DFT results

At the r2SCAN+rVV10 level, t-PbZr0.5Ti0.5O3(001) (space group P4mm) between TiC(001) electrodes in short circuit (17 cation planes thick, ending in (Zr,Ti)O2, ordered alloy, rock-salt TiC strained to fit the film, abrupt single-domain model, planes counted from the interface that the polarization points away from) (remark: not checked against measurements; the electrode is strained by up to 7.7%) shows a polar cation–anion offset (out of plane, cation plane no. 1) of 0.37 Å, a polar cation–anion offset (out of plane, cation plane no. 2) of 0.40 Å, a polar cation–anion offset (out of plane, cation plane no. 3) of 0.33 Å, a polar cation–anion offset (out of plane, cation plane no. 4) of 0.42 Å, a polar cation–anion offset (out of plane, cation plane no. 5) of 0.32 Å and a polar cation–anion offset (out of plane, cation plane no. 6) of 0.42 Å.
At the r2SCAN+rVV10//rev-vdW-DF2 level, COOH adsorbed on Ru(0001) precovered with 1.3 cod per nm² (1.59 nm² cell, cod: 1,5-cyclooctadiene) (remark: the same calculation in rev-vdW-DF2 missed its lab check on clean surfaces; the clean surface's cell may differ in width) shows an adsorption energy relative to that on the clean surface (positive = destabilized) of -0.14 eV.
At the r2SCAN level, O-site C complexed with Hf-site Sn in monoclinic HfO2 (O site with Hf coordination number 4 and average bond distance 2.20 Å, supercell moment 2 μB for charge 0, 1 μB for charge -1, metastable atomic arrangement for charge 0) (remark: one charge is never the lowest (negative U); the host also self-traps holes; from an extrapolated curve; such barriers missed their lab check, and real ones can be far lower) shows a ΔE_b for hole capture, q = -1 (classical, from potential energy curves along the configuration coordinate) of 0.30 eV.
At the r2SCAN level, the V_Ti–H complex in TiTaN2 in No. 141 (H adjacent to 1 N, with N of the host shifted off the regular lattice sites) (remark: the real crystal is probably full of vacancies, unlike this ideal one) shows a Bader charge on H of 0.42 e and a H Bader volume of 2.2 Å^3.
According to RPBE//rev-vdW-DF2, the elementary step NH3* + O* ⟶ NH2* + OH* on O-precovered Ir(111) at 9.7 O per nm² (lateral cell area: 1.03 nm²) (remark: the layer rearranges into a higher form than its reference, and a lower one may exist; the search may have missed a lower arrangement of the layer) has an E_a relative to separately adsorbed reactants of 0.59 eV, a transition-state energy relative to the separately adsorbed products of 0.04 eV and a transition-state energy relative to that on the clean surface, both referenced to the gas phase of 1.11 eV.
According to r2SCAN, Si-site Sc complexed with Si on the C site in 4H-SiC (4H polytype, charge +3, Cs symmetry, atom: the defect's Si, with 4 C, 1 Sc and 3 Si as neighbours) has a largest wavenumber from the one-atom partial Hessian (rest of the lattice frozen) of 569 cm⁻¹, an Einstein-oscillator wavenumber ν̃_E for one atom vibrating along its second-stiffest axis in an otherwise rigid lattice of 532 cm⁻¹ and a single-atom vibrational frequency in the softest direction with all other atoms frozen of 479 cm⁻¹.
At the PBE0-D3(BJ)//ωB97X-D3(BJ) level, the gas-phase oxidative addition Pt(CH3)2(CO) + N2H4 → Pt(CH3)2(NH2)2(CO) (remark: the same calculation in ωB97M-V missed its lab check on transition metals' reaction enthalpies) shows an enthalpy of reaction at 298 K of -52.7 kJ mol⁻¹.
According to optB88-vdW//rev-vdW-DF2, adsorbed SiI3OCH3 on Si-terminated NbSi2(10-12) carrying 11.7 pre-adsorbed O per nm² (lateral cell area: 1.53 nm²) (remark: the same calculation in rev-vdW-DF2 missed its lab check on clean surfaces; the surface itself rearranges; the layer has a lower arrangement that the search missed; may include a further rebuilding of the surface; it binds differently on the clean surface) has an adsorption energy relative to that on the clean surface (positive = destabilized) of -0.13 eV.